Computed values

## Sr3NiAl3Ge2 (P-62m, no. 189), substitutional Sn impurity at the Al site (SnAl), 11.1% Sn doping
HISS results
mean density of states in a window of roughly ±0.4 eV centred on EF: 0.279 states/eV per atom

## NbAu2 (I4/mmm, no. 139), substitutional Hf impurity at the Nb site (HfNb), site fraction 1/9
GGA-PBEsol results
mean density of states in a window of roughly ±0.4 eV centred on EF: 0.639 states/eV per atom

## TaWGe (P31m), Zr substituting for Ta, 1 in 9
r²SCAN results
mean density of states in a window of roughly ±0.4 eV centred on EF: 0.433 states/eV per atom

## CoWP2 (P6_3/mmc, no. 194), substitutional Al impurity at the Co site (AlCo), site fraction 1/8
GGA-PBEsol results
mean density of states in a window of roughly ±0.4 eV centred on EF: 0.400 states/eV per atom

## Ru2RhNi2Al5 (P4mm, no. 99), neutral Ru vacancy (VRu) (8-fold site), 40-site supercell
GGA-PBEsol results
mean density of states in a window of roughly ±0.4 eV centred on EF: 0.419 states/eV per atom

## BaPtAl6 (P4/mmm), neutral H interstitial, 32-atom cell
r²SCAN results
mean density of states in a window of roughly ±0.4 eV centred on EF: 0.278 states/eV per atom

## U3Au3Sn4 (I-43d), neutral Au-on-Sn antisite, 40-atom cell
GGA-PBEsol results
remark: not the ground state
mean density of states in a window of roughly ±0.4 eV centred on EF: 2.221 states/eV per atom
spin polarisation near the Fermi level: 74.70 %
cell spin magnetic moment: 22.86 μB
maximum site-projected spin moment: 1.853 μB

## CaAuBi (R-3m, no. 166), neutral Ca antisite on the Au site (CaAu), 24-site supercell
GGA-PBEsol results
mean density of states in a window of roughly ±0.4 eV centred on EF: 0.267 states/eV per atom